Computed values

O-covered Ru(101̄0) at a coverage of 4.4 O atoms/nm², starting from the clean surface, reaction H2O(g) → O(surface) + H2(g), surface unit cell of 0.92 nm²; rev-vdW-DF2//r²SCAN+rVV10 (remark: r2SCAN+rVV10 missed its lab check; r2SCAN+rVV10's magnetism here may be an artefact); mean reaction energy between zero coverage and this coverage -0.50 eV
RuAl (110) surface, bare before adsorption, with 16.0 × 10¹⁴ S atoms/cm² adsorbed, reaction H2S(g) → S(surface) + H2(g), surface unit cell of 1.00 nm²; r²SCAN+rVV10 (remark: this method missed its lab check; a rebuilt layer, which a real surface needn't reach; r2SCAN+rVV10's magnetism here may be an artefact); mean reaction energy between zero coverage and this coverage -1.27 eV
originally adsorbate-free (111) facet of bixbyite In₂O₃ after an uptake of 0.6 HF per nm², reaction HF(g) → HF(surface, split or whole), surface unit cell of 1.78 nm²; rev-vdW-DF2//r²SCAN+rVV10 (remark: not checked against measurements); mean reaction energy between zero coverage and this coverage -1.86 eV
Cl-covered cubic TaN(100) at a coverage of 20.8 Cl atoms/nm², starting from the clean surface, reaction Cl(g) → Cl(surface), surface unit cell of 0.77 nm²; rev-vdW-DF2//r²SCAN+rVV10 (remark: not checked against measurements; a rebuilt layer, which a real surface needn't reach; r2SCAN+rVV10's magnetism here may be an artefact; the slab may be too thin; the starting surface has a lower form); mean reaction energy between zero coverage and this coverage -3.52 eV
fluorinated wurtzite-phase ZnO(0001) precovered with 5.6 F atoms/nm² in bridging positions, where 5.5 O atoms/nm² have each been exchanged for 2 more F atoms, reaction O(surface) + F2(g) → 2 F(surface) + 1/2 O2(g), surface unit cell of 1.08 nm²; rev-vdW-DF2//r²SCAN+rVV10 (remark: not checked against measurements; the polar slab has an unscreened field); mean reaction energy between zero coverage and this coverage -4.45 eV
reconstruction of the F-bearing fluorinated (1̄11) facet of m-HfO₂, with 4.6 O removed per nm² and 2 F put in place of each, reaction O(surface) + F2(g) → 2 F(surface) + 1/2 O2(g), surface unit cell of 1.31 nm²; RPBE//r²SCAN+rVV10 (remark: not checked against measurements; a rebuilt layer, which a real surface needn't reach); mean reaction energy between zero coverage and this coverage -4.13 eV
initially pristine α-Al₂O₃(0001) with HF adsorbed at 2.9 nm⁻², reaction HF(g) → HF(surface, split or whole), surface unit cell of 1.37 nm²; rev-vdW-DF2//r²SCAN+rVV10 (remark: not checked against measurements); mean reaction energy between zero coverage and this coverage -2.21 eV; mean energy change of the reaction on going from 0.7 nm⁻² to this coverage -2.18 eV
initially bare Mo(100), after adsorbing 1.3 N per nm², reaction N(g) → N(surface), 0.79 nm² cell; RPBE//r²SCAN+rVV10 (remark: r2SCAN+rVV10 missed its lab check; r2SCAN+rVV10's magnetism here may be an artefact); mean reaction energy between zero coverage and this coverage -6.96 eV